The etch step (*N)SiF3 + HF(g) → *NH + SiF4(g) (HF breaking the last Si-N back bond; once the site has reacted with 2 HF; the site also has a dative bond to *NH2) on amorphous Si3N4 functionalized with NH2 (4.3/nm²) and NH (4.3/nm²) (at the Si that starts bonded to F at 1.61, F at 1.61, F at 1.63, N at 1.73 and N at 2.15 Å, whose 1.73 Å bond breaks, 1.16 nm² cell) was studied in r²SCAN+rVV10 (remark: one patch of a glass that a learned potential made; one site of one small amorphous model; the saddle covers only part of the step; the surface is metastable, as it has a lower form), where its Si-F distance at the transition state (a bond that the reaction forms) equals 2.13 Å, its N-H distance at the transition state (a bond that the reaction forms) equals 1.43 Å, its fluorine–hydrogen separation in the transition state for the bond that breaks equals 1.08 Å, its Si-N distance at the transition state (a bond that the reaction breaks, shorter of two) equals 1.90 Å, its Si-N distance at the transition state (a bond that the reaction breaks, longer of two) equals 2.01 Å and its lower limit on the imaginary-mode frequency νi at the saddle point equals 526 cm^-1.

CH3C(CH)C(CH2)(CH3)O* + O* → CH3C(C)C(CH2)(CH3)O* + OH* on Ru(0001) was studied in RPBE//rev-vdW-DF2 (remark: not checked against measurements), where its energy change of the surface reaction, each species adsorbed on its own equals 0.12 eV.

Within r²SCAN+rVV10, the reaction Cu(CH3)* + Cl* → Cu vacancy + CuCl(CH3)(g) at a top Cu atom (originally bonded to 4 Cl) on CuCl2 (001) surface (1.67 nm² cell) (remark: not checked against measurements; a lower magnetic state may exist; a state may be metastable; an electron also moves, which the equation doesn't show; its electronic state is in doubt) is found to have a desorption energy of the volatile etch product of 3.29 eV.

Within r²SCAN+rVV10, the reaction Mo(PhEt)2 → C16H19Mo* + H* (by C-H scission; Mo(PhEt)2 = bis(ethylbenzene)molybdenum) at a full inhibitor layer of butanethiol (bound by BuSH → C4H9* + S* + ½ H2; 2.7 per nm²), less one molecule per cell, on bare W(110) (1.48 nm² cell) is found to have a dTS(C–H), reacting atoms of 1.41 Å, a dTS(H–W), reacting atoms of 1.88 Å and a dTS(C–W), reacting atoms of 2.31 Å.

Within HSE06 hybrid DFT, B on Ga's site in beta-Ga2O3 (space group C2/m) (on the 4i site with 4 O neighbours at a mean 1.85 Å) (remark: the host's gap may be too narrow) is found to have a (0/+) level relative to the valence band maximum of 0.88 eV and a (0/+) level's depth below the conduction band minimum of 3.34 eV.

An In atom (bonded to 5 O; 3.90 Å from the defect) at an O vacancy holding one H (charge -1; as H on metal; the missing O was bonded to 2 In, 1 Ga and 1 Zn; nearest metals In at 1.3 Å, In at 2.1 Å, Ga at 2.3 Å, Zn at 2.7 Å and Ga at 3.4 Å) in a-InGaZnO4 (cooling rate 3 K/ps) was studied in HSE06 on r²SCAN geometries (remark: such values missed their lab check, which had only other elements; a learned potential made the glass; metals trap two of the electrons, and in HSE06 such forms are almost never as stable as charge +1), where its ¹¹⁵In quadrupolar coupling constant C_Q equals -257 MHz.

an isolated neutral Kr–Pd atom pair (lowest electronic state found, head-on collision, by centre-of-mass energy) was studied in scalar-relativistic MP2 (remark: not checked against measurements), where its closest-approach distance at 1000 eV equals 0.658 Å and its closest-approach distance at 3000 eV equals 0.468 Å.

Within DFT (PBEsol), anatase-type TiO2 containing 1 oxygen vacancy and 1 Ti-site Be for every 16 formula units (lowest arrangement found, stress-free, space group P1, the ideal anatase cell's axes a ≤ b, single domain at 0 K and fixed strain) (remark: the same calculation in r2SCAN+rVV10 missed its lab check; the cell is polar, so this may be a frozen ferroelectric's response) is found to have an average static dielectric constant of 41.7, a static dielectric tensor component εaa of 48.0, a static dielectric tensor component εbb of 52.5 and a static dielectric constant along c of 24.7.